Calculated properties

Q: What does r2SCAN molecular dynamics give for one impact of a neutral 25 eV Ar atom on m-HfO2(-111) fluorinated to 18.3 F atoms/nm² (incident along the normal, aimed at a point 0.1 Å from the highest Hf atom, on a line that passes 0.54 Å from F 1.8 Å above the top and 0.10 Å from Hf at the top, slab at 0 K, depths below the host's highest atom, negative above it) (remark: one trajectory, not a mean)?
A: The kinetic energy of the impinging particle at a simulation time of 1.2 fs is 25.01 eV, the kinetic energy of the impinging particle at a simulation time of 7.1 fs is 24.85 eV, the kinetic energy of the impinging particle at a simulation time of 13.1 fs is 23.01 eV, the kinetic energy of the impinging particle at a simulation time of 19.7 fs is 13.23 eV, the kinetic energy of the impinging particle at a simulation time of 21.4 fs is 10.49 eV and the kinetic energy of the impinging particle at a simulation time of 30.5 fs is 5.75 eV.

Q: What does r2SCAN molecular dynamics give for one impact of a neutral 25 eV Ar atom on Si(100)-(2×1) surface with all dimers doubly occupied by F (one per dimer atom) (incident along the normal, on a line that passes 1.31 Å from Si 2.5 Å below the top and 0.63 Å from Si 3.9 Å below the top, slab at 0 K, depths below the host's highest atom, negative above it) (remark: one trajectory, not a mean)?
A: The kinetic energy of the impinging particle at a simulation time of 37.4 fs is 22.17 eV, the kinetic energy of the impinging particle at a simulation time of 43.9 fs is 19.30 eV, the kinetic energy of the impinging particle at a simulation time of 54.1 fs is 12.63 eV, the kinetic energy of the impinging particle at a simulation time of 69.5 fs is 5.72 eV, the kinetic energy of the impinging particle at a simulation time of 215.6 fs is 0.16 eV and the kinetic energy of the impinging particle at a simulation time of 377.6 fs is 0.22 eV.

Task: estimate the r2SCAN molecular dynamics result for one impact of a neutral 25 eV He atom on adsorbate-free W(100) (incident along the normal, on a line that passes 1.36 Å from W at the top and 1.23 Å from W 1.5 Å below the top, slab at 0 K, depths below the host's highest atom, negative above it) (remark: one trajectory, not a mean).
Answer: kinetic energy of the impinging particle at a simulation time of 67.2 fs 21.70 eV

Task: estimate the r2SCAN molecular dynamics result for one impact of a neutral 6.8 eV Xe atom on bare Pt(111) (incident at 30° from the normal, on a line that passes 1.27 Å from Pt at the top and 1.59 Å from Pt at the top, slab at 0 K, depths below the host's highest atom, negative above it) (remark: one trajectory, not a mean).
Answer: kinetic energy of the impinging particle at a simulation time of 120.9 fs 1.86 eV, kinetic energy of the impinging particle at a simulation time of 156.9 fs 2.15 eV, kinetic energy of the impinging particle at a simulation time of 192.9 fs 2.48 eV, kinetic energy of the impinging particle at a simulation time of 228.9 fs 2.54 eV, kinetic energy of the impinging particle at a simulation time of 300.9 fs 2.47 eV and kinetic energy of the impinging particle at a simulation time of 336.9 fs 2.43 eV